First-principles data

SevenNet-l3i5+D3(BJ) (machine-learned potential) predicts that K2Ge2H4ICl (Pm) (remark: doubtful: it relaxed to a cell whose proportions differ from the given one's by over 8%) has a lowest Γ-point phonon frequency excluding acoustic modes (imaginary reported as negative) of 32.07 cm-1.
SevenNet-l3i5 (machine-learned potential) predicts that ZnGeH6 (R-3) has a lowest Γ-point phonon frequency excluding acoustic modes (imaginary reported as negative) of 106.8 cm-1.
r2SCAN+D3(BJ) gives the zirconium platinum arsenide Zr₃Pt₄As₄ (I4̄2m) a lowest Γ-point phonon frequency excluding acoustic modes (imaginary reported as negative) of 82.06 cm-1.
HSE06 gives the Ca-Y-Pd-Sn compound CaYPd₂Sn₂ (P3̄m1) a lowest Γ-point phonon frequency excluding acoustic modes (imaginary reported as negative) of 71.39 cm-1.
SevenNet-0 (machine-learned potential) predicts that the zirconium tungsten hafnium carbide ZrW₂HfC₄ (C2/m) has a lowest Γ-point phonon frequency excluding acoustic modes (imaginary reported as negative) of 54.49 cm-1.
r2SCAN+D3(BJ) gives C₁₈H₁₀Te₄ (P1̄) a lowest Γ-point phonon frequency excluding acoustic modes (imaginary reported as negative) of 29.20 cm-1.
PET-OMat-S (machine-learned potential) gives the Mn-Fe-Co compound MnFe₁₄Co (Cmmm) a lowest Γ-point phonon frequency excluding acoustic modes (imaginary reported as negative) of 112.7 cm-1.
SevenNet-0 (machine-learned potential) predicts that PdNi2CuIn6 (Pm) has a lowest Γ-point phonon frequency excluding acoustic modes (imaginary reported as negative) of 42.68 cm-1.
Measurements on BaZrO3 (Pm-3m) find an electronic permittivity of 4. PBEsol gives cubic barium zirconate (Pm3̄m) a lowest Γ-point phonon frequency excluding acoustic modes (imaginary reported as negative) of 88.22 cm-1, a mean clamped-ion dielectric constant of 4.933, a long-wavelength refractive index n∞ averaged over polarisation directions of 2.221 and a ne − no of 0.000.
MACE-MPA-0 (machine-learned potential) gives the lanthanum manganese copper silicide La₂MnCuSi₄ (Amm2) a lowest Γ-point phonon frequency excluding acoustic modes (imaginary reported as negative) of 56.00 cm-1.
PET-OMat-S (machine-learned potential) predicts that Ga₄In₃Sb₃As₄ (R3m) has a lowest Γ-point phonon frequency excluding acoustic modes (imaginary reported as negative) of 22.91 cm-1.
PBEsol predicts that the Sc-Ti-Ni compound ScTiNi (Pnma) has a lowest Γ-point phonon frequency excluding acoustic modes (imaginary reported as negative) of 105.2 cm-1.